DFT results

According to RPBE, the (0001) surface of MgTi3Co4 (R-3m) (remark: on the Co side of (0001), with the saddle 0.14 eV below the gas) has a RPBE activation energy for NH₃ dissociation from the gas phase of 0.00 eV.